Calculated properties

monoclinic PbGeSi$_2$O$_8$ [C2] was studied in PBEsol, where its mean electron effective mass equals 0.75 electron masses.
Within PBEsol, monoclinic yttrium scandium gallium nitride YSc$_2$Ga$_3$N$_6$ [Cm] is found to have a mean electron effective mass of 0.44 electron masses.